Si substituting for Cu at the (211) twin boundary in θ-CuAl2, solute coverage 1.36 atoms/nm² by RPBE (remark: not checked against measurements; may include another fault beside the boundary) → segregation energy from the same sort of site in bulk CuAl2 (negative if bound) at the most stable site -0.13 eV